First-principles data

HSE06 on r2SCAN geometries gives an In atom (bonded to 5 O at 2.05 to 2.13 Å) in amorphous In-Ga oxide (In:Ga = 2:1) (defect-free, quenched sample 2) (remark: such values missed their lab check, which had only other elements; a learned potential made the glass) a QCC C_Q for In-115 of 265 MHz.

HSE06 on r2SCAN geometries predicts that a Ga atom (bonded to 4 O; to 5 O without the defect; 2.30 Å from the defect) at an O vacancy (charge 0; the missing O was bonded to 3 Ga; nearest metals Ga at 1.4 Å, Ga at 1.5 Å, Ga at 2.3 Å, Ga at 3.2 Å and Ga at 3.6 Å) in amorphous Ga2O3 (remark: such values missed their lab check; a learned potential made the glass) has a ⁷¹Ga QCC (C_Q) of -26.6 MHz.

transition-state theory on HSE06-D3(BJ)//r2SCAN+rVV10 with a CCSD(T) cluster correction gives the etch step (*Si)2(*SiCl)SiCl + MeOH(g) → (*Si)2(*SiCl)Si(OCH3) + HCl(g) (MeOH replacing Cl) on silicon (100) surface in the 2×1 reconstruction with one chlorine atom at each end of every dimer (lateral cell size: 1.18 nm²) (remark: r2SCAN+rVV10 missed its lab check on barriers) a log₁₀ of the barrier-crossing rate (s⁻¹ per free site) from the gas phase at 25 °C and 1 Torr of -8.3, a log₁₀ of the barrier-crossing rate (s⁻¹ per free site) from the gas phase at 250 °C and 1 Torr of -4.3, a log₁₀ of the barrier-crossing rate (s⁻¹ per free site) from the gas phase at 600 °C and 1 Torr of -2.1, a common logarithm of the rate coefficient in s⁻¹ for crossing the barrier from the adsorbed state at 25 °C of -1.0 and a common logarithm of the rate coefficient in s⁻¹ for crossing the barrier from the adsorbed state at 250 °C of 3.8.

LDA predicts that Sn-alloyed CaTiO3 perovskite with 4 Sn on the Ti sublattice per 8 formula units (SG P1, 1 SQS cell, unstressed, pc axes a ≤ b ≤ c) (remark: the same calculation in r2SCAN+rVV10 missed its lab check; the cell is polar, so this may be a frozen ferroelectric's response) has a soft-mode frequency ω_s in the a direction of 112 1/cm, a soft-mode frequency (E ∥ b) of 145 1/cm, a soft-mode frequency (E ∥ c) of 134 1/cm, a soft-mode share of the a-axis lattice permittivity of 0.46, a soft-mode dielectric strength normalised to the sum over all polar phonons (E ∥ b) of 0.10 and a soft-mode fraction of the ionic dielectric constant along c of 0.19.

r2SCAN-D4/SMD//B3LYP-D4 predicts that Ga–O bond cleavage in the gallium silicate cluster model Ga(OH)2(H2O)–OSi(OH)3 by HF with H3O⁺ in aqueous solution (3 more waters included explicitly, 1 mol dm⁻³ etchant with its components already associated, metal first takes up the new ligand) (remark: this method missed its lab check; includes the metal's uptake of water; the metal may hold too few waters; forms with a further bridge, which can be much lower, were left out) has a Gibbs free energy of the reactant complex relative to the separated reactants at 25 °C of -29.5 kJ/mol, a Gibbs free energy difference ΔG at 25 °C of transition state 1 (Ga-F formation accompanied by H transfer) with respect to the sum of the isolated reactants of -8.2 kJ/mol, a ΔG for forming the first intermediate, with the bond unbroken and a new non-water ligand on the metal, from the separate reactants at 25 °C of -59.1 kJ/mol, a free energy of the hydrogen-transfer transition state TS2 with respect to the isolated reactants at 25 °C of -26.6 kJ/mol, a Gibbs energy of the 2nd intermediate with respect to the infinitely separated reactants at 25 °C (bond retained, new group other than water coordinated to the metal) of -31.1 kJ/mol and a G_rel of the 3rd TS (Ga-O bond-breaking step, T = 25 °C, zero at isolated reactants) of -21.8 kJ/mol.

RPBE predicts that Co substituting for Al at the Σ3 (112)[1-10] symmetric tilt grain boundary in NiAl with the CsCl structure (one impurity atom per 0.80 nm²) (remark: not checked against measurements) has a lowest segregation energy, referenced to a substitutional site in bulk NiAl (negative values favour segregation) of -0.37 eV.

r2SCAN+rVV10 predicts that the etch step (*N)2SiF2 + CH3F(g) → (*N)SiF3 + *N(CH3) (CH3F breaking the Si-N back bond; once the site has reacted with 1 HF) on amorphous Si3N4 with 4.3 F and 4.3 NH per nm² (at the Si that starts bonded to F at 1.58, F at 1.58, N at 1.72 and N at 1.74 Å, whose 1.72 Å bond breaks, 1.16 nm² cell) (remark: its edge-sharing tetrahedra may be unusually reactive; one patch of a glass that a learned potential made; one site of one small amorphous model; the surface is metastable, as it has a lower form) has an outward dipole moment of the cell with the products adsorbed, relative to the unreacted surface of 0.15 e Å.

PBEsol ΔSCF on r2SCAN+rVV10 geometries predicts that a Hf atom (bonded to 3 N and 5 C, and to N of the surface) of intact adsorbed HfCp(NMe2)3 on clean TiN(100) slab (surface coverage 0.86 nm⁻²) (remark: not checked against measurements; less sure for a transition metal in a compound) has a core-level Hf 4f7/2 binding-energy shift (relative to Hf bonded to 3 N and 5 C in gaseous HfCp(NMe2)3, after adding the adsorbate-free surface's work function) of -1.08 eV.

r2SCAN-D4/SMD//B3LYP-D4 with 12 explicit outer waters predicts that the aqueous equilibrium [B(OH)4]⁻ + C6H6O2 ⇌ [B(C6H4O2)(OH)2]⁻ + 2 H2O (ligand, in any protonation state: catecholate) (remark: not checked against measurements, and ωB97M-V/SMD's mean absolute error on binding constants is 1.8 log units) has a log10(K_eq) at T = 25 °C of 4.6.

B2GP-PLYP-D3(BJ)//ωB97X-D3(BJ) gives the gas-phase dissociative electron attachment e⁻ + MoCp(CO)(NO) → Mo(CO)(NO)⁻ + Cp (remark: not checked against measurements) an E_th (thermochemical, 0 K) of 3.67 eV.

r2SCAN + Boltzmann transport with a constant mean free path predicts that YRh3Si2 in No. 191 (relaxed using the r2SCAN functional) (remark: this method missed its lab check; so anisotropic that a polycrystal's value can lie far from the mean) has an apparent carrier concentration from the magnitude of the mean Hall coefficient at 295 K of 1.73 ×10²² cm⁻³ and a ratio of Hall mobility to mean free path (in nm) at 295 K of 2.15 cm²/(V s).

LDA gives wurtzite AlN co-doped with Be (8.33% of cation sites) and Zr (8.33% of cation sites) (fully relaxed, single Al40Be4Zr4N48 SQS, single domain) (remark: not checked against measurements) an e33 piezoelectric coefficient of 2.20 C/m2, an e31 piezoelectric coefficient of -0.73 C/m2, an e15 piezoelectric coefficient of -0.35 C/m2 and an effective piezoelectric stress coefficient e31,f of a clamped film of -1.66 C/m2.

r2SCAN predicts that V_O with added S near the a-Al2O3/a-InGaZnO4 interface (at a depth of 6.4 Å in amorphous InGaZnO4 from interface 1) (remark: one site in one model; the defect moves or rebonds away from this site; a lower structure may be missing; not checked against measurements) has a binding energy of S relative to a free S atom (positive if bound), Fermi level at the CBM of amorphous InGaZnO4 of 2.25 eV.

rev-vdW-DF2 gives the reaction Ru(CH2CHCHCH2)* + O* → Ru(CH2CHCHCH)* + OH* on Ru(10-15) (remark: this method missed its lab check) a transition-state energy relative to the separately adsorbed reactants of 1.88 eV.

r2SCAN+rVV10//rev-vdW-DF2 predicts that H2 on Al/Sc-terminated Al3Sc(111) with 10.3 preadsorbed H atoms/nm² (periodic surface cell of 1.16 square nanometres) (remark: the same calculation in rev-vdW-DF2 missed its lab check on clean surfaces) has an adsorption energy (negative values indicate binding) of -0.13 eV and a change in adsorbate binding energy from the clean surface (positive = weakened, negative = strengthened) of 0.17 eV.

PBEsol on r2SCAN geometries predicts that the model's 3 Al atoms bonded to eight Ti and one O in the electrode in a stack of Ti3AlC(001)/amorphous HfO2/Ti3AlC(001) (remark: atoms' shifts narrowly missed their lab check; one small model of the interface; the stack's own moments are left out; the frozen core made Al's shifts 12% off in test molecules) has a mean Al 2p binding energy minus its electrode-interior mean in the initial-state picture of 0.48 eV, a lowest Al 2p binding energy shift without final-state screening, with zero at the mean line in the electrode interior of 0.35 eV and a maximum Al 2p initial-state CLS with respect to the average line position in the electrode interior of 0.59 eV.

PBEsol + transition-state theory with r2SCAN vibrations gives a silicon vacancy in pentamolybdenum trisilicide (Mo5Si3) in No. 140 (remark: the same calculation in r2SCAN missed its lab check on diffusion in compounds; a lower path may exist) a log₁₀(D_d / cm² s⁻¹) of the defect itself at 300 °C, perpendicular to the c axis of -49.4.

r2SCAN+rVV10 predicts that polar orthorhombic (Pca21) Hf0.25Zr0.75O2 with uncompensated vacancies on 3.12% of the O sites (stress-free, one quasi-random Zr24Hf8O62 cell, single domain, axis 1 the long one and 3 along the polarization as counted from fluorite) (remark: not checked against measurements) has an e33 piezoelectric coefficient of -1.94 C/m2, an e31 piezoelectric coefficient of -1.48 C/m2, an e32 piezoelectric coefficient of -1.72 C/m2, an e15 piezoelectric coefficient of -0.23 C/m2 and an e24 piezoelectric coefficient of 0.69 C/m2.

RPBE predicts that B migration by the interstitial mechanism in hcp Co in P63/mmc (path: the lowest for long-range travel within one plane) (remark: this method missed its lab check) has a diffusion barrier at -1.5% volume change under isotropic (hydrostatic) strain of 0.949 eV, a diffusion barrier at +1.5% volume change under isotropic (hydrostatic) strain of 0.893 eV, a hopping barrier for (001) biaxial strain of -2% of 0.814 eV, a hopping barrier for (001) biaxial strain of +2% of 0.978 eV, a migration energy at -1% strain under uniaxial stress along [100], most favorable orientation of 0.900 eV and a migration energy at +1% strain under uniaxial stress along [100], most favorable orientation of 0.918 eV.

PBEsol ΔSCF on r2SCAN geometries predicts that a nitrogen vacancy paired with oxygen on the nitrogen site in 2H-aluminum nitride (charge 0, atom: O with 4 Al at 1.83 to 2.10 Å, part of the defect) (remark: such values missed their lab check) has an O 1s core-level binding energy shift relative to substitutional O on the N site in charge state +1 of -1.47 eV.

ωB97M(2) with measured sublimation enthalpies gives the reaction TaF5(g) + 5/2 [AlH(CH3)2]2(g) → Ta(s) + 1/2 Al(CH3)3(g) + 4 Al(CH3)2F(g) + 1/2 Al(CH3)F2(g) + 5/2 H2(g) (remark: the same calculation in ωB97M-V missed its lab check) a 298 K reaction enthalpy of -0.37 eV.

ωB97M-V/C-PCM//B3LYP-D4 gives the aqueous oxidation of the Si-Si bond of Si(AsH2)(SiH3)(OH)-SiH3 (a cluster model of silicon with arsenic) by H2O2 (3 further explicit waters, etchant at 1 mol/L, multistep oxidation) (remark: this method missed its lab check; the change with temperature is unreliable) a common logarithm of the transition-state theory (TST) rate per bond per second in 1 molar etchant at 80 °C of -5.1.

HSE06-D3(BJ)//r2SCAN+rVV10 gives the reaction MoOCl4 → MoOCl3* + Cl* on clean a-HfO2 surface (1.19 nm² periodic slab model) (remark: not checked against measurements; one patch of a glass that a learned potential made; other bonds change too) a reaction energy to the adsorbed products, relative to the separated reactants of -3.69 eV.

rev-vdW-DF2 predicts that a layer of F adatoms on Si-terminated PtSi (011) (axes b < a < c) (periodic surface cell of 1.58 square nanometres) (remark: the surface itself rearranges; at best metastable in rev-vdW-DF2; may be far too high, as forms that rebuild the surface were set aside) has a surface work function at 11.4 adsorbates/nm² of 6.82 eV and an adsorbate Bader charge, averaged over the adlayer, at 11.4 adsorbates/nm² of -0.81 e.